Calculated properties

compound, system, method, remark, result
conversion of surface-bound CH3CH(CH3)OH to surface-bound CH3C(CH3)OH and one H adatom on Rh(111) with acac preadsorbed at an areal density of 1.9 nm⁻², "1.57 nm² cell, acac: acetylacetonate", RPBE//rev-vdW-DF2, "the barrier may be too high, as the path starts above the reactants' lowest state; any barrier to entering the layer is left out", energy of the transition state relative to the gas-phase reactant 1.66 eV
reaction Ru(cymene)(tmm)* → Ru(cyclo[C(C(CH3)2)CHCHC(CH3)CHCH])(tmm)* + H* on Ru(0001) precovered with 7.5 NH per nm², "1.59 nm² cell, cymene: p-cymene, tmm: trimethylenemethane", r²SCAN+rVV10//rev-vdW-DF2, the same calculation in rev-vdW-DF2 missed its lab check on clean surfaces' barriers; the layer has a lower arrangement that the search missed; any barrier to entering the layer is left out, energy of the transition state relative to the gas-phase reactant -0.49 eV
scission of surface-bound Al(CH3)2F into surface-bound Al(CH3)F and CH3 on Pt(111), -, rev-vdW-DF2, this method missed its lab check; further bonds break past the saddle, energy of the transition state relative to the gas-phase reactant -2.30 eV
reaction CO2* → CO* + O* on Mo(321) precovered with 9.0 CO per nm², cell cross-section 1.11 nm^2, rev-vdW-DF2, "this method missed its lab check on clean surfaces' barriers; the layer has a lower arrangement that the search missed; the barrier may be far too high, as the path may not begin at the reactant's lowest pose; the layer rearranges into a higher form than its reference, and a lower one may exist; the search may have missed a lower arrangement of the layer; any barrier to entering the layer is left out", energy of the transition state relative to the gas-phase reactant -0.43 eV
reaction Ru(C6H6)(chd)* → Ru(cyclo[CH2CHCHCHCHCH])(C6H6)* + H* on Al-terminated RuAl(100) precovered with 22.3 Ru per nm², "1.61 nm² cell, chd: 1,3-cyclohexadiene", optB88-vdW//rev-vdW-DF2, "the same calculation in rev-vdW-DF2 missed its lab check on clean surfaces' barriers; the barrier may be far too high, as the path may not begin at the reactant's lowest pose; the saddle has no imaginary mode on a rigid slab; the program warned about an electronic state; the search may have missed a lower arrangement of the layer; DFT didn't follow the whole path", energy of the transition state relative to the gas-phase reactant -5.20 eV
surface reaction SiF3CH3_ads → SiF2CH3_ads + F_ads on tetragonal MoSi2(110) terminated by both Mo and Si atoms, -, RPBE//rev-vdW-DF2, DFT didn't follow the whole path, energy of the transition state relative to the gas-phase reactant 1.11 eV
the reaction SiH3CH3* → CH3* + SiH3* on Si-terminated C54-TiSi2(111) precovered with 8.8 Br per nm², 1.36 nm² cell, rev-vdW-DF2, "this method missed its lab check on clean surfaces' barriers; the layer has a lower arrangement that the search missed; the surface itself rearranges; the search may have missed a lower arrangement of the layer; may include a further rebuilding of the surface; the layer is metastable; only an estimate, as no saddle converged", energy of the transition state relative to the gas-phase reactant 1.87 eV
"SiH3CH3(ads) → SiH2CH3(ads) + H(ads) on Si-terminated CoSi2(111), acac-precovered at 3.4 nm⁻²", "1.49 nm² cell, acac: acetylacetonate", RPBE//rev-vdW-DF2, the layer has a lower arrangement that the search missed, energy of the transition state relative to the gas-phase reactant 2.43 eV
F loss from MoF6* to give MoF5* and F* on the Si-terminated (110) facet of Mo3Si already carrying 5.2 I adatoms per nm², cell cross-section 1.35 nm^2, optB88-vdW//rev-vdW-DF2, the same calculation in rev-vdW-DF2 missed its lab check on clean surfaces' barriers; any barrier to entering the layer is left out, energy of the transition state relative to the gas-phase reactant -1.46 eV
CO* → C* + O* at the Si-terminated TaSi2(10-12) surface covered beforehand by 15.7 Si per square nanometre, cell cross-section 1.53 nm^2, RPBE//rev-vdW-DF2, the layer has a lower arrangement that the search missed; the saddle has no imaginary mode on a rigid slab; the surface itself rearranges; the layer is metastable, "energy of the transition state relative to the gas-phase reactant 0.43 eV; energy of the transition state less that on the clean surface, both relative to the gas 0.03 eV"
the reaction Ir(C2H4)2(Cp)* → Ir(C2H4)(Cp)* + C2H4* on Ir(111) precovered with 5.0 O per nm², 1.61 nm² cell, RPBE//rev-vdW-DF2, any barrier to entering the layer is left out, energy of the transition state relative to the gas-phase reactant 1.84 eV
decomposition of SiCl4* to SiCl3* + Cl* over silicon-terminated tetragonal WSi2(112) with preadsorbed nitrogen (7.2 atoms/nm²), cell cross-section 1.24 nm^2, RPBE//rev-vdW-DF2, "the barrier may be too high, as the path starts above the reactants' lowest state; the saddle has no imaginary mode on a rigid slab; the surface itself rearranges; the layer rearranges into a higher form than its reference, and a lower one may exist", energy of the transition state relative to the gas-phase reactant 1.96 eV